First-principles data

r2SCAN meta-GGA gives cubic CaPd2In in Fm-3m, No. 225 a crystal density of 8.03 g/cm³, an energy of cohesion of 3.86 eV/atom and an electronic density of states at the Fermi level N(EF) of 0.459 per eV per atom.
HSE06 hybrid DFT gives Hg2SnF6 in C2/m a computed min. direct gap of 3.81 eV.
r2SCAN+rVV10 predicts that ZrNI in C2/c has a heat of formation of -1.66 eV/atom.
r2SCAN+D4 predicts that HCN in Imm2 has a net spin moment of 0.00 μB per atom.
r2SCAN+rVV10, for the best-conducting or the mean polarisation predicts that orthorhombic ThTe5 in Cmcm, No. 63 has a lowest plasmon energy ħω_p (highest-conductivity or averaged polarization) of 16.84 eV.
r2SCAN meta-GGA gives orthorhombic Ta2V3Ga in Cmcm, No. 63 a Fermi speed of 2.45 10⁵ m/s.
r2SCAN meta-GGA predicts that cubic Y4NiZn3 in Im-3m, No. 229 has a volume of 21.7 Å^3/atom.
r2SCAN meta-GGA predicts that tetragonal YNi2P2 in I4/mmm, No. 139 has a r2SCAN electron-phonon resistivity at room temperature in the lowest-resistivity direction of 13.40 μΩ cm.
r2SCAN+rVV10 predicts that BaCdTe2 in P21/c has a volume of 37.8 Å^3/atom.
r2SCAN meta-GGA gives tetragonal Au3Cd in I4/mmm, No. 139 an α_sol (flat surface) of 18 %, a Q_LSP (−ε′/ε″) at 250 nm of 0.14, a reflectance at 250 nm of 31 %, a visible light transmittance of a film 10 nm thick of 45 % and an absolute reflectance anisotropy between polarizations at 250 nm of 1 points.
HSE06 with spin-orbit coupling predicts that orthorhombic SrCaCdBiAs in Cmc2_1, No. 36 has a uniaxial spin fraction at the CB edge (HSE06) of 95 %, a CB-edge spin splitting Δc from HSE06 of 66 meV, an energy gap Eg from the HSE06 hybrid functional with spin–orbit interaction of 0.33 eV, a single-axis spin fraction at the valence band edge in HSE06 of 96 %, a HSE06 spin splitting at the valence band maximum of 30 meV and a Rashba spin-orbit coupling parameter at the bottom of the conduction band in HSE06 of 1.68 eV Å.
r2SCAN, averaged at 300 K gives monoclinic LuInGa2O6 in Cm, No. 8 an average hole effective mass of 2.65 m_0.
r2SCAN meta-GGA predicts that trigonal tantalum monohydride in P3_121, No. 152 has a heat of formation of -0.18 eV/atom.
r2SCAN meta-GGA gives KGaH2 in Cmcm a heat of formation of -0.31 eV/atom.
r2SCAN+rVV10 predicts that triclinic Ac2AsO4(N3) in P-1, No. 2 has a lowest optical phonon frequency of 44 cm^-1, a highest optical phonon frequency for q → 0 including the nonanalytic term of 2229 cm^-1, a total hyperbolic bandwidth of 504 cm^-1 and an ω_min of the polar optical modes of 59 cm^-1.
r2SCAN+rVV10 gives orthorhombic Ca3Ge3H2 in Cmcm, No. 63 a volume of 18.9 Å^3/atom.